1. cubic HgY in #221, (110)-oriented surface, 7.8 Å film: DFT (r2SCAN) surface energy σ 1.0 J/m²
2. Mg2Zn in C2/c, (001) surface, 7.5 Å film: DFT (LDA) (remark: doubtful: it includes the strain energy of another functional's geometry) surface energy σ 0.7 J/m²